Crystal, System, Theory, Remark, Elastic constant C44 [GPa], Elastic constant C55 [GPa], Elastic constant C66 [GPa]
polar orthorhombic (Pca21) HfO2, "(111) film at +1% biaxial strain, single domain, axis 1 the long one and 3 along the polarization as counted from fluorite", GGA-PBEsol, not checked against measurements, 89, 85, 127
polar orthorhombic HfO2 (space group 29) with cation-site Nd at 6.25% and compensating O vacancies on 1.56% of the O sublattice, "(111) layer strained biaxially by -2%, random alloy modelled by a single Hf30Nd2O63 SQS, no domain walls, long axis as 1 and polarization direction as 3, fluorite taken as the nonpolar reference", r²SCAN, not checked against measurements, 89, 81, 119
polar orthorhombic HfO2 (space group 29) with cation-site Sb at 18.8% and compensating O vacancies on 4.69% of the O sublattice, "at zero stress, single quasirandom Hf26Sb6O61 supercell without domain walls, tensor axes: 1 long axis, 3 along P (P = 0 in fluorite)", LDA, not checked against measurements, 80, 64, 103
polar orthorhombic HfO2 (space group 29) with cation-site In at 6.25% and compensating O vacancies on 1.56% of the O sublattice, "(001) layer strained biaxially by 0%, random alloy modelled by a single Hf30In2O63 SQS, no domain walls, long axis as 1 and polarization direction as 3, fluorite taken as the nonpolar reference", r²SCAN, not checked against measurements, 90, 84, 121
polar orthorhombic Hf0.5Zr0.5O2 (space group 29) with cation-site Ba at 3.12% and compensating O vacancies on 1.56% of the O sublattice, "(111) layer strained biaxially by 0%, random alloy modelled by a single Zr16Hf15BaO63 SQS, no domain walls, long axis as 1 and polarization direction as 3, fluorite taken as the nonpolar reference", GGA-PBEsol, not checked against measurements, 83, 81, 113
Hf0.5Zr0.5O2 (Pca2₁), "(001) layer strained biaxially by -2%, random alloy modelled by a single Hf16Zr16O64 SQS, no domain walls, long axis as 1 and polarization direction as 3, fluorite taken as the nonpolar reference", GGA-PBEsol, not checked against measurements, 90, 100, 146
polar orthorhombic ZrO2 (space group 29) with cation-site Co at 6.25% and compensating O vacancies on 3.12% of the O sublattice, "at zero stress, single quasirandom Zr30Co2O62 supercell without domain walls, tensor axes: 1 long axis, 3 along P (P = 0 in fluorite)", GGA-PBEsol, not checked against measurements, 69, 65, 98
polar orthorhombic Hf0.5Zr0.5O2 (space group Pca2_1) with 6.25% of the cations replaced by Nb and 3.12% of the anions replaced by N, "at zero stress, single quasirandom Hf15Zr15Nb2O62N2 supercell without domain walls, tensor axes: 1 long axis, 3 along P (P = 0 in fluorite)", GGA-PBEsol, not checked against measurements, 85, 86, 124
"Hf0.5Zr0.5O2:(La,Ta) in the polar Pca2₁ phase, on 12.5% and 12.5% of cation sites respectively", "at zero stress, single quasirandom Hf12Zr12La4Ta4O64 supercell without domain walls, tensor axes: 1 long axis, 3 along P (P = 0 in fluorite)", LDA, not checked against measurements, 67, 58, 101
polar orthorhombic (Pca21) Hf0.5Zr0.5O2 with Cr on 6.25% of the cation sites and compensating vacancies on 1.56% of the O sites, "stress-free, one quasi-random Hf15Zr15Cr2O63 cell, single domain, axis 1 the long one and 3 along the polarization as counted from fluorite", r2SCAN+rVV10, not checked against measurements, 88, 80, 123
polar orthorhombic Hf0.75Zr0.25O2 (space group 29) with cation-site La at 12.5% and compensating O vacancies on 3.12% of the O sublattice, "at zero stress, single quasirandom Hf21Zr7La4O62 supercell without domain walls, tensor axes: 1 long axis, 3 along P (P = 0 in fluorite)", r2SCAN+rVV10, not checked against measurements, 68, 62, 85
polar orthorhombic ZrO2 (space group 29) with cation-site Ba at 9.38% and compensating O vacancies on 4.69% of the O sublattice, "at zero stress, single quasirandom Zr29Ba3O61 supercell without domain walls, tensor axes: 1 long axis, 3 along P (P = 0 in fluorite)", r2SCAN+rVV10, not checked against measurements; the polar phase is strongly distorted, 71, 50, 59